Simulation summary

crystal & space group & system & functional & remark & highest optical phonon frequency at Γ [cm⁻¹] \\
\hline
LaRu2SiAs & #107 & (001)-plane biaxial strain: +1% & PBEsol & without LO-TO splitting & 367 \\
magnesium zinc selenide (MgZn2Se3) & #44 & - & PET-OMAD-S (machine-learned potential) & without LO-TO splitting & 290 \\
HfRh2Ni & P4/mmm & - & MACE-MPA-0 (machine-learned potential) & without LO-TO splitting & 195 \\
aluminum niobate & #216 & - & r²SCAN & without LO-TO splitting & 1049 \\
ordered GeS1.5Te0.5 & #31 & with the lattice vectors of Sn2S3Te & r2SCAN+rVV10 & without LO-TO splitting & 320 \\
ordered AgIn0.5Ga0.5SeTe & #5 & biaxially strained by +3% in the (001) plane, cell otherwise fixed & PBEsol & without LO-TO splitting & 196 \\
cubic perovskite CsHgF3 & #221 & (111)-plane biaxial strain: -3.6% & PBEsol & without LO-TO splitting & 390 \\
PtCuAl2 & I-4m2 & - & SevenNet-l3i5 (machine-learned potential) & without LO-TO splitting & 317 \\
V6RhSi & Pm-3 & - & PET-OMat-S (machine-learned potential) & without LO-TO splitting & 330 \\
copper arsenide (Cu2As) & #225 & - & PBEsol & without LO-TO splitting & 210 \\
Zr6AuAg & Pm-3 & - & EAM (force field) & without LO-TO splitting & 273 \\
MgYCo4 & F-43m & - & PET-OMat-S (machine-learned potential) & without LO-TO splitting & 272 \\